HfSnPtSe₆ (R3), sheet, 1 layer; HISS; ionisation energy: 6.55 eV
AgAlTe₂, (010) film, about 9 Å thick ({110} on the underlying cubic axes), with Se for the outermost Te; PBEsol+D3(BJ); ionisation energy: 5.45 eV
Sc₂CF₂ (P3̄m1), sheet, 2 layers; HSE06+D3; ionisation energy: 5.39 eV
MgF₂, (110) film, about 10 Å thick; TASK; ionisation energy: 9.18 eV
In3AlSb4 (P3m1), (11-20) surface, 11.3 Å film; r²SCAN+rVV10; ionisation energy: 4.97 eV
KAsF₆ (0 0 1) surface (C2/m), 8.4 Å film; DFT-PBEsol; ionisation energy: 9.96 eV
CuSO₄ (P2₁/m), sheet, 1 layer; optB86b-vdW+SOC (remark: not the ground state); ionisation energy: 7.28 eV
TlHfSe₂Cl (0 0 1) surface (P2₁/m), 8.5 Å film; DFT-HSE06; ionisation energy: 6.22 eV
Cs₂RbMnO₄ (1 0 0) surface (Imm2), 6.3 Å film; DFT-HSE06; ionisation energy: 4.12 eV
BaMg2Bi2 (I4/mmm), (101) surface, 4.4 Å film; mBEEF; ionisation energy: 4.03 eV
KLaS₂ (112̄0) surface (R3̄m), 12.7 Å film; DFT-HSE06; ionisation energy: 4.99 eV
MgCdTe₂ (1 1 0) surface (Pmc2₁), 4.0 Å film; DFT-HSE06; ionisation energy: 6.07 eV
YScN2 (I41/amd), (001) surface, 11.6 Å film; TASK; ionisation energy: 2.83 eV
CoAlCl6, sheet; DFT-HSE06; ionisation energy: 8.56 eV
In₂AlN₂As (1 0 0) surface (Imm2), 5.5 Å film; DFT-r2SCAN; ionisation energy: 5.31 eV
Sn₃S₄Se₂, neutral tin monovacancy (VSn) in a sheet, 36-atom cell; HSE12 (remark: doubtful); ionisation energy: 6.64 eV
InPbClI₂ (Cmcm), sheet, 2 layers; SOGGA; ionisation energy: 5.34 eV
Ga₂Te₅ (Cmc2₁), sheet, 2 layers; DFT (LDA) (remark: doubtful); ionisation energy: 5.10 eV
Mg₂Cd₃Se₂Te₃ (0 1 0) surface (Cm), 8.9 Å film; DFT-r2SCAN; ionisation energy: 5.90 eV
MgZn3S3Se (P3m1), (11-20) surface, 5.8 Å film; DFT (LDA); ionisation energy: 6.26 eV
In2S2Se, sheet; DFT-HSE06; ionisation energy: 7.09 eV
ZnSi₂O₅ (0 0 1) surface (Cmcm), 4.9 Å film; DFT-r2SCAN; ionisation energy: 7.44 eV
Ga₂TeS, sheet; DFT (LDA); ionisation energy: 5.69 eV
Hf3TiSe8 (R-3m), sheet, 2 layers; r²SCAN+D3(BJ); ionisation energy: 5.73 eV